{"compound": "KCoO2", "space_group": "I-4", "system": "neutral oxygen vacancy (V_O), 32-atom host supercell", "method": "PBE+U", "net spin magnetic moment per cell [μ_B]": 0.000, "maximum spin magnetic moment on a single atom [μ_B]": 2.832}
{"compound": "6H-zinc(II) sulfide", "system": "neutral zinc vacancy (V_Zn) (site 2 of 3), 36-atom supercell, S-rich conditions", "method": "LDA", "defect formation enthalpy ΔHf [eV]": 2.29}
{"compound": "ZrSi2 (zirconium disilicide)", "space_group": "Fddd", "method": "r²SCAN", "mean density of states in a window of roughly ±0.4 eV centred on EF [states/eV per atom]": 0.325}
{"compound": "MgZnO2", "space_group": "Pmc21", "method": "PBEsol", "V/N [Å³/atom]": 11.9}
{"compound": "BiSbTe3", "space_group": "C2/m", "system": "freestanding sheet, 2-layer", "method": "PBE+D3(BJ)", "computed Eg [eV]": 0.44}
{"compound": "zinc aluminate spinel", "system": "neutral zinc vacancy (V_Zn), 28-atom cell, μi = μi(pure element)", "method": "PBE", "remark": "doubtful: it includes the strain energy of another functional's geometry", "defect formation enthalpy ΔHf [eV]": 6.19}
{"compound": "MgI2 (magnesium iodide)", "system": "copper on the magnesium site (Cu_Mg) in a sheet, sublattice concentration 1/12", "method": "PBEsol", "WF [eV]": 5.80}
{"compound": "rock salt indium(III) nitride", "space_group": "Fm-3m", "system": "(110) slab, t_film = 9.8 Å", "method": "PBE", "mean density of states in a window of roughly ±0.2 eV centred on EF [states/eV per atom]": 0.152}
{"compound": "TiCu", "space_group": "P4/mmm", "system": "(110) slab, t_film = 3.7 Å", "method": "PBE", "WF [eV]": 3.77}
{"compound": "ThSiO4", "space_group": "I41/amd", "system": "(110) surface, 12.6 Å film", "method": "r²SCAN", "conduction band minimum below the vacuum level [eV]": 2.50}
{"compound": "Mg2CdZn3Te6", "space_group": "P3m1", "method": "PBEsol", "lattice parameter along the a axis [Å]": 4.417, "unit-cell edge length c [Å]": 21.82}
{"compound": "magnesium aluminum oxide spinel", "space_group": "Fd-3m", "system": "neutral magnesium vacancy (V_Mg), 28-atom host supercell", "method": "PBE", "net spin magnetic moment per cell [μ_B]": 2, "maximum spin magnetic moment on a single atom [μ_B]": 0.381}
{"compound": "NiClBr", "space_group": "R3m", "system": "sheet, 1 layer", "method": "LDA", "remark": "doubtful", "conduction band minimum below the vacuum level [eV]": 5.21}
{"compound": "TiTaC", "system": "film, in (11-20) orientation,, ~9 Å thick, outermost Ta replaced by Al", "method": "PBE", "WF [eV]": 3.91}
{"compound": "rock salt sodium hydride", "system": "(110) slab, t_film = 8.5 Å", "method": "revPBE+D3", "conduction band minimum below the vacuum level [eV]": 1.59}
{"compound": "VMnB2", "space_group": "Amm2", "system": "(010) surface, 4.5 Å film", "method": "PBEsol", "remark": "doubtful", "magnetic moment [Bohr magnetons per atom]": 0.38}
{"compound": "LiOH", "system": "neutral O vacancy in a sheet, 24-atom cell", "method": "PBE", "remark": "doubtful", "conduction band minimum below the vacuum level [eV]": 1.60}
{"compound": "Na3LiNb4O12", "space_group": "R3", "method": "SevenNet-l3i5 (machine-learned potential)", "V/N [Å³/atom]": 13.0}
{"compound": "Lu4S5O", "space_group": "C2", "system": "(100) slab, t_film = 9.8 Å", "method": "r²SCAN", "ionization potential (IP) [eV]": 5.84}
{"compound": "HCdOCl", "space_group": "P63mc", "system": "Al substituting for Cd, 1 in 8", "method": "PBE+D3", "remark": "doubtful: it includes the strain energy of another functional's geometry", "substitution energy E_sub [eV]": -1.62}
{"compound": "ilmenite sodium antimonate", "system": "(10-11) slab, t_film = 9.0 Å", "method": "r²SCAN", "conduction band minimum below the vacuum level [eV]": 4.26}
{"compound": "CuPt-ordered InAlP2", "system": "(11-20) slab, t_film = 6.1 Å", "method": "PBE+D3(BJ)", "computed Eg [eV]": 0.66, "experiment": "Al0.5In0.5P (alloy, F-43m): smallest direct gap 2.61 eV (film, 6e+17 carriers per cm³, p-type cladding layer in laser structure, photoreflectance)"}
{"compound": "wurtzite GaAs", "space_group": "P63mc", "system": "(10-10) surface, 3.4 Å film", "method": "HSE06@PBE", "conduction band minimum below the vacuum level [eV]": 3.26, "experiment": "GaAs (cubic, F-43m): electron affinity 4.07 eV"}
{"compound": "SiGe3", "space_group": "Cmcm", "method": "SevenNet-0 (machine-learned potential)", "formation energy [eV atom⁻¹]": -0.02}